First-principles data

Formula, System, Method, Remark, Result
"sphalerite-type Al₀.₇₅Sc₀.₂₅N with Mg and Zr occupying 2.08% and 2.08% of the cation sublattice, respectively", "no applied stress, one SQS realization with cell contents Al₃₄Sc₁₂ZrMgN₄₈", r2SCAN+rVV10, not checked against measurements, lattice constant a 4.509 Å
zinc-blende GaP, "cadmium at the gallium position next to magnesium at the gallium position, charge -1, spin 1/2, about Cs symmetry, nucleus: P with 3 Ga at 2.33 to 2.35 Å and 1 Cd at 2.52 Å, 3.92 Å from the atom with the most spin", PBEsol on HSE06 geometries, the isotropic part lacks core polarization; in a test radical the isotropic part was over 25% off the all-electron value, ³¹P isotropic hyperfine interaction a_iso 51.9 MHz; ³¹P anisotropic hyperfine coupling constant b (A∥ = a + 2b) 42.0 MHz
monoclinic HfO₂, "indium at the hafnium position next to sulfur at the oxygen position, charge 0, spin 1/2, on the O site with 3 Hf at a mean 2.08 Å, about C1 symmetry, nucleus: Hf with 6 O at 2.07 to 2.19 Å and 1 S at 2.46 Å, 2.46 Å from the atom with the most spin", DFT-HSE06, this charge is never the stable one; the isotropic part lacks core polarization, isotropic component of the ¹⁷⁷Hf hyperfine tensor -12.5 MHz; ¹⁷⁷Hf dipolar HFC A_dip (A∥ = A_iso + 2A_dip) -0.60 MHz
added Co atom in a-Y₂Si₂O₇, "defect charge +2, ensemble average over cells", PBEsol on r2SCAN geometries, not checked against measurements; a learned potential made the glass; a lower path may be missing, overall barrier to travel 10 Å from the most stable position 2.42 eV